Simulation summary

* surface step CH3C(O)CC(CH2)O* + O* → CH3C(O)CC(CH)O* + OH* on the (110) face of molybdenum: rev-vdW-DF2 C-H bond length in the transition state (breaking bond) 1.54 Å, TS H···O distance (bond formation) 1.21 Å, modulus of the imaginary harmonic frequency of the transition structure on a rigid slab 1398 cm^-1, Bader charge on the adsorbate in the transition state (net) -3.12 e, ZPE correction to Ea,fwd -0.17 eV